DFT results

When Lu$_2$NbPO$_8$ (P-42m) is calculated with mBEEF (remark: doubtful: the cell and its end members may not have kept one structure), the mixing enthalpy with respect to P4/nbm LuPO$_4$ and P4/nbm LuNbO$_4$ is 23.97 meV/atom.